Computed values

| crystal | symmetry | system | method | remark | mean electronic relative permittivity | long-wavelength refractive index (mean over directions) |
|---|---|---|---|---|---|---|
| Sr2CaSnTe2Se2 | P2/m | [001], [010] shear strain component = +1.2% | N12 | - | 7.710 | 2.777 |
| ordered Cs0.5Li0.5ZnP | P-3m1 | - | PBEsol | doubtful | 9.753 | 3.123 |
| Rb2SeCl4IBr | I4mm | - | r2SCAN+D4 | - | 3.836 | 1.958 |
| ordered NaBeSb0.5As0.5 | P-6m2 | periodic 1/1 multilayer | r2SCAN+D3(BJ) | - | 8.009 | 2.830 |